Calculated properties

When a (0 0 1)-oriented surface of Cu5Pt2 (space group C2/c) (6.8 Å film) is calculated with r2SCAN, the E_surf is 2.06 J/m2. We ran PET-OMAD-S (machine-learned potential) on a (0 0 1)-oriented surface of AlPd2 (space group Pnma) (11.7 Å film) and found that its E_surf is 1.83 J/m2. When a (1 1 0)-oriented surface of HfO4W (space group I41md) (9.6 Å film) is calculated with r2SCAN+D3(BJ)-ATM, the E_surf is 1.53 J/m2. When a (0 0 1)-oriented surface of Ir2Ta (space group I41/amd) (12.0 Å film) is calculated with PET-OMat-S (machine-learned potential), the E_surf is 2.91 J/m2. We ran MACE-MPA-0 (machine-learned potential) on the (100) surface of Ni3GeSe4 (space group I-42m) (8.1 Å film) and found that its E_surf is 0.63 J/m2. When a (1 0 0)-oriented surface of CaMnOS (space group Cmc21) (9.4 Å film) is calculated with PBEsol (remark: not the ground state), the E_surf is 0.88 J/m2. We ran HSE06 on a (11-20)-oriented surface of Mn2O6Pb (space group P-31m) (7.4 Å film) (remark: not the ground state; doubtful: it includes the strain energy of another functional's geometry) and found that its E_surf is 1.65 J/m2. When a (1 0 0)-oriented surface of Hg4MgSTe4 (space group I-4m2) (6.8 Å film) is calculated with r2SCAN, the E_surf is 0.22 J/m2. We ran PBEsol on a (10-11)-oriented surface of Ag2Ti (space group P6/mmm) (4.5 Å film) and found that its E_surf is 1.38 J/m2. When a (11-20)-oriented surface of PdSbSr (space group P63/mmc) (11.2 Å film) is calculated with LDA (remark: doubtful: it includes the strain energy of another functional's geometry), the E_surf is 1.04 J/m2. When a (1 0 0)-oriented surface of bismuth oxysulfide (Bi2O2S) (space group Pnnm) (7.6 Å film) is calculated with PET-OMat-S (machine-learned potential), the E_surf is 0.40 J/m2. We ran r2SCAN+rVV10 on a (1 0 0)-oriented surface of Cd2SeTe (space group Pmn21) (6.7 Å film) (remark: doubtful: it includes the strain energy of another functional's geometry) and found that its E_surf is 0.42 J/m2. When a (0 0 1)-oriented surface of LiNa3O5W (space group P-1) (14.1 Å film) is calculated with r2SCAN+D3(BJ), the E_surf is 0.81 J/m2. When a (11-20)-oriented surface of AlBaGa (space group P-6m2) (8.9 Å film) is calculated with r2SCAN, the E_surf is 0.87 J/m2. When the (110) surface of RbK2H2F (space group I4/mmm) (5.6 Å film) is calculated with LDA (remark: doubtful: it includes the strain energy of another functional's geometry), the E_surf is 0.24 J/m2. When a (0 0 1)-oriented surface of Ge2IrPt (space group P21/m) (6.2 Å film) is calculated with HSE06 (remark: doubtful: it includes the strain energy of another functional's geometry), the E_surf is 1.54 J/m2. When a (1 1 0)-oriented surface of Hf3Ni2Si4 (space group C2/m) (10.7 Å film) is calculated with SevenNet-l3i5 (machine-learned potential), the E_surf is 1.68 J/m2. We ran r2SCAN on the (110) surface of Co2Pt (space group I4/mmm) (5.6 Å film) and found that its E_surf is 2.22 J/m2. We ran LDA on a (0 0 1)-oriented surface of I3In2Na (space group Immm) (7.2 Å film) and found that its E_surf is 0.26 J/m2. We ran HSE03 on a (11-20)-oriented surface of AsTe2Tl (space group R3m) (8.3 Å film) (remark: doubtful: it includes the strain energy of another functional's geometry) and found that its E_surf is 0.10 J/m2. When a (1 0 0)-oriented surface of AlFe2Pd8 (space group C2/m) (13.2 Å film) is calculated with PBEsol, the E_surf is 2.10 J/m2. We ran PET-OMat-S (machine-learned potential) on a (1 1 0)-oriented surface of BeGeSb2 (space group I-42d) (10.3 Å film) and found that its E_surf is 0.66 J/m2. We ran r2SCAN+SOC on a (1 1 0)-oriented surface of AuTa8 (space group I4/mmm) (6.8 Å film) (remark: doubtful: it includes the strain energy of another functional's geometry) and found that its E_surf is 3.07 J/m2. When a (1 1 0)-oriented surface of Cl6K2Pu (space group C2/m) (5.9 Å film) is calculated with LDA+U (remark: doubtful: it includes the strain energy of another functional's geometry), the E_surf is 0.06 J/m2. When a (1 1 0)-oriented surface of Cu4HfZn4 (space group I4/mmm) (11.9 Å film) is calculated with HSE06 (remark: doubtful: it includes the strain energy of another functional's geometry), the E_surf is 1.14 J/m2. We ran PBEsol on the (110) surface of SrCaMgP2 (space group Cmc21) (8.2 Å film) and found that its E_surf is 1.12 J/m2. We ran LDA on a (1 0 0)-oriented surface of trinickel silicide (Ni3Si) (space group I4/mmm) (3.5 Å film) (remark: doubtful: it includes the strain energy of another functional's geometry) and found that its E_surf is 2.82 J/m2. We ran SevenNet-l3i5 (machine-learned potential) on a (1 0 0)-oriented surface of Cl2CuFK (space group I4/mcm) (7.0 Å film) and found that its E_surf is 0.12 J/m2. We ran PBEsol on a (11-20)-oriented surface of CGaHfTa (space group P-3m1) (7.9 Å film) and found that its E_surf is 2.71 J/m2. We ran PBEsol on a (1 1 0)-oriented surface of pyrite-type magnesium ditelluride (9.9 Å film) and found that its E_surf is 0.50 J/m2. When a (0 0 1)-oriented surface of F3Pb (space group Fm-3m) (9.0 Å film) is calculated with r2SCAN, the E_surf is 0.17 J/m2. When a (10-10)-oriented surface of Bi2GaZr6 (space group P-62m) (19.9 Å film) is calculated with PET-OMat-S (machine-learned potential), the E_surf is 1.18 J/m2.